DD-PBE0 on HSE06 geometries predicts that a pair made of a substitutional As atom and a substitutional Se atom in diamond cubic Si in No. 227 (charge 0, spin 1/2, about C3v symmetry, nucleus: Si with 4 Si at 2.36 Å, 5.81 Å from the atom with the most spin, mean of 6 alike) (remark: probably depends on the cell's size; the isotropic part lacks core polarization) has an isotropic HFCC of ²⁹Si of -19.7 MHz and an A_dip(²⁹Si) (A∥ = A_iso + 2A_dip) of -0.46 MHz.
HSE predicts that a pair made of substitutional Ga on the Si site and a C vacancy defect in 4H-SiC (4H polytype, charge 0, spin 1/2, on the hexagonal site of Si and the quasi-cubic site of C, about Cs symmetry, nucleus: Si with 4 C at 1.88 to 1.91 Å, 3.05 Å from the atom with the most spin) (remark: the isotropic part lacks core polarization) has an isotropic HFCC of ²⁹Si of -21.5 MHz and an A_dip(²⁹Si) (A∥ = A_iso + 2A_dip) of -2.47 MHz.
r2SCAN on HSE06 geometries gives interstitial Ir in α-quartz SiO2 in P3221 (charge +2, spin 1/2, about C1 symmetry, nucleus: Si with 4 O at 1.58 to 1.68 Å, 2.94 Å from the atom with the most spin) (remark: the isotropic part lacks core polarization) an isotropic HFCC of ²⁹Si of 3.39 MHz and an A_dip(²⁹Si) (A∥ = A_iso + 2A_dip) of 0.48 MHz.